Computed values

DFT (r2SCAN) predicts that Ag₂Ni₃Sn₂ (Cm, No. 8) has a ΔH_f of 0.09 eV per atom.
DFT (r2SCAN) gives a 2D sheet of ordered GaTe₀.₅S₀.₅ an IP of 5.82 eV.
DFT (PBEsol) predicts that a neutral Hfᵢ center in Hf₂Zr₂CN₂ (R3m, No. 160) (28-atom supercell, elemental reference states) has a formation energy E_f of 6.66 eV.
DFT (PBE) gives a ZnSiN₂(11-20) slab (R3m, No. 160) (7.7 Å thick) an EA of 4.33 eV.
DFT (PBEsol) gives the (100) surface of GaAlN2 (P-4m2) (14.1 Å film) a theoretical band gap of 2.08 eV.
DFT (PBE) predicts that FeCoSi₄ (R-3m, No. 166) (remark: without LO-TO splitting) has an ω_max(Γ) of 358 cm⁻¹.
rev-vdW-DF2 gives vulcanite CuTe (Pmmn, No. 59) a theoretical band gap of 0.00 eV.
rev-vdW-DF2 gives a neutral Mo_Te center in MoSeTe (P-6m2, No. 187) (24-atom simulation cell) a mean outward NN displacement Δr around the defect of -0.128 Å and a max. displacement of host atoms of 0.129 Å.
DFT-LDA predicts that Al (Fm-3m) has a theoretical band gap of 0.00 eV. As measured, it has a band gap of 0 eV (a metal, no gap).
PBE+rVV10L gives a neutral Te vacancy (next to 3 As) in Ge2As2Te5 (P-3m1) (36-atom cell, from the pure elements) (remark: doubtful: it includes the strain energy of another functional's geometry) a formation energy E_f of 1.72 eV.
PW91 gives a (10-10) film of TiMoN2 (about 7 Å thick, with C for the outermost N) an E_vac − E_F of 4.45 eV.
GFN1-xTB (tight binding) predicts that ordered Al₀.₇₅Ga₀.₂₅As (Pm-3m, No. 221) has a cell volume per atom of 17.2 Å³/atom.
DFT (PBE) predicts that a Sc₂SeTe₂(11-20) slab (P-6m2, No. 187) (6.5 Å thick) has an E_vac − E_F of 4.13 eV.
MACE-MPA-0 (machine-learned potential) gives Mn₃Ni₃AsP₂ (P-6, No. 174) a G_H of 72.45 GPa, an E_Hill of 180.9 GPa, an elastic stiffness coefficient c11 of 223.9 GPa, an elastic stiffness coefficient c12 of 55.26 GPa, an elastic stiffness coefficient c13 of 85.94 GPa and an elastic stiffness coefficient c33 of 176.7 GPa.
HSEsol predicts that the (001) surface of galena (PbS) (Fm-3m) (9.0 Å film) has an IP of 4.89 eV. Experimentally, PbS (Fm-3m) has an ionisation energy of 5 eV (photoemission threshold).
DFT (PBE) gives C substituting for N (next to 3 Ti and 3 Zr) in HfZrTiN3 (P3m1) (1 in 12) (remark: doubtful: it includes the strain energy of another functional's geometry) a substitutional energy of 1.66 eV.
DFT (PBEsol) gives Pb substituting for Ga in A15 Nb3Ga (Pm-3n) (1 in 8) (remark: doubtful: it includes the strain energy of another functional's geometry) a substitutional energy of 1.14 eV.
DFT (PBEsol) gives NiCuAl₃ (P-3m1, No. 164) a softest optical mode frequency at q = 0 (negative if unstable) of 97.53 cm⁻¹.
DFT (PBE) gives ordered Sn₀.₇₅Si₀.₂₅ (P-4m2, No. 115) a maximum phonon frequency at Γ (simulation cell) of 304.5 cm⁻¹ and an enthalpy of mixing ΔH_mix with respect to pure Fd-3m silicon and Fd-3m tin of 107.3 meV per atom.
DFT (PBE) predicts that a FeB-type TiSi(100) slab (12.9 Å thick) has an E_vac − E_F of 2.91 eV.
DFT (PBEsol) predicts that an ordered Zr₀.₅Ti₀.₅N(10-10) slab (R-3m, No. 166) (5.4 Å thick) has an E_vac − E_F of 3.86 eV.
revPBE predicts that a ZrN(10-10) slab (P6₃/mmc, No. 194) (8.2 Å thick) has an electronic DOS in a window of about ±0.2 eV centered on the Fermi energy of 0.367 states/eV per atom.
DFT (PBE) gives an As_Se center in Cd₃SeTe₂ (Cm, No. 8) (1 out of 5) a cell parameter a of 7.925 Å, a b-axis lattice constant of 13.75 Å, a unit-cell edge length c of 4.576 Å, a mean distance between the dopant and its 4 nearest neighbours of 2.621 Å and a change in average atomic volume of -0.323 %.
DFT (r2SCAN) gives the (11-20) surface of PtNiAl3 (P3m1) (8.2 Å film) a surface energy per unit area of 1.70 J/m2.
DFT (PBEsol) predicts that a RuFe₂Pd(110) slab (P4/mmm, No. 123) (8.4 Å thick) (remark: not the ground state) has an E_vac − E_F of 4.84 eV.
SevenNet-0 (machine-learned potential) gives a neutral Fᵢ center in ordered Hf₀.₂₅Zr₀.₇₅O₂ (Pmm2, No. 25) (24-atom supercell, elemental reference states) a formation energy E_f of 0.11 eV.
PW91 predicts that Fe₂CoNiB₄ (Pm, No. 6) (remark: doubtful: it includes the strain energy of another functional's geometry) has a ΔH_f of -0.33 eV per atom.
DFT (PBE) gives a TiVSi₄(010) slab (Amm2, No. 38) (7.0 Å thick) an electronic DOS in a window of about ±0.2 eV centered on the Fermi energy of 0.537 states/eV per atom.
PBEsol+D3(BJ) predicts that a sheet of BiSbTe3 (R3m) (3 layers) has an EA of 4.50 eV.
RPBE predicts that FeGe₂TaO₆ (Fm-3m, No. 225) (remark: doubtful: it includes the strain energy of another functional's geometry) has a ΔH_f of -1.21 eV per atom.
DFT-LDA predicts that the (100) surface of LaTiSi2 (Pmn21) (9.3 Å film) has an electronic DOS in a window of about ±0.2 eV centered on the Fermi energy of 0.772 states/eV per atom.
DFT (r2SCAN) gives FeRu (C2/m, No. 12) (remark: doubtful: it includes the strain energy of another functional's geometry) an enthalpy of mixing ΔH_mix with respect to pure P63/mmc ruthenium and P63/mmc iron of 65.91 meV per atom.